{"formula": "Ge₆SnTe₈", "sg": "R3̄", "xc": "rev-vdW-DF2", "enthalpy of formation [eV per atom]": -0.03}